{"compound": "Re3Se2Te4", "space_group": "P-6m2", "method": "vdW-DF2", "magnetization M [Bohr magnetons per atom]": 0.13}
{"compound": "uranium nitride chloride (UNCl)", "space_group": "P4/nmm", "system": "+3% [001] uniaxial strain, lateral dimensions fixed", "method": "DFT-PBEsol", "magnetization M [Bohr magnetons per atom]": 0.67}
{"compound": "VCrPt₆", "space_group": "P4/mmm", "system": "-0.75% biaxial strain parallel to (001)", "method": "DFT-PBEsol", "magnetization M [Bohr magnetons per atom]": 0.49}
{"compound": "Hf2CoIn", "space_group": "P4/mmm", "system": "spins alternating (001) planes", "method": "r2SCAN-L", "magnetization M [Bohr magnetons per atom]": 0.00}
{"compound": "FeCo₄Pt₆Zn", "space_group": "Pmm2", "method": "DFT-PBEsol", "magnetization M [Bohr magnetons per atom]": 1.03}
{"compound": "Cr₂Co", "space_group": "Fd-3m", "system": "same cell size and shape as Cr₂Ru", "method": "DFT-r2SCAN", "magnetization M [Bohr magnetons per atom]": 0.45}
{"compound": "FeCu₂", "space_group": "Fmmm", "system": "-0.75% biaxial strain parallel to (001)", "method": "DFT-r2SCAN", "remark": "not the ground state", "magnetization M [Bohr magnetons per atom]": 0.00}
{"compound": "ZrMnIrSn", "space_group": "F-43m", "system": "same cell size and shape as TiMnIrSn", "method": "DFT (LDA)", "magnetization M [Bohr magnetons per atom]": 0.00}
{"compound": "β-oxygen", "space_group": "R-3m", "method": "MS1", "magnetization M [Bohr magnetons per atom]": 1.00}
{"compound": "CeYAu₄In₂", "space_group": "P4/mmm", "method": "DFT-PBEsol", "remark": "doubtful", "magnetization M [Bohr magnetons per atom]": 0.08}
{"compound": "GdPd2Ga3", "space_group": "P6/mmm", "method": "DFT-r2SCAN", "magnetization M [Bohr magnetons per atom]": 1.19}
{"compound": "NaFe2BiO6", "space_group": "R3", "system": "spins alternating (0001) planes", "method": "DFT-HSE06", "magnetization M [Bohr magnetons per atom]": 0.20}